{"formula": "Na2TlPuBr8", "sg": "P2/m", "xc": "r2SCAN+U", "formation enthalpy [eV atom⁻¹]": -1.43}
{"formula": "BaHfRuO6", "sg": "P312", "xc": "r2SCAN", "Ru atomic magnetic moment μ(Ru) [μ_B]": 1.06}